PBE gives monoclinic Cr3Se4 in C2/m (uniaxial [010] strain of +1.6%, laterally clamped) a magnetic moment per atom of 1.43 μ_B/atom.

r2SCAN predicts that H12CuSiN2O6 in P-1 has a magnetic moment per atom of 0.05 μ_B/atom.

LDA predicts that In2MnSnTe4 in I-42m (-1.6% equibiaxial strain in (001)) has a magnetic moment per atom of 0.00 μ_B/atom.

HSEsol predicts that MgMnO2 in C2/m has a magnetic moment per atom of 0.00 μ_B/atom.